{"compound": "an O vacancy holding one H in amorphous InGaZnO4 of low density (5.53 g/cm³)", "system": "charge -1, with H bonded to Ga at 1.69 Å, In at 1.92 Å, and 2.68 Å from the nearest O", "method": "DFT-r2SCAN", "remark": "a learned potential made the glass; this method's wavenumbers just missed their lab check", "highest harmonic wavenumber of H [cm-1]": 1550, "Bader charge of H [e]": -0.48}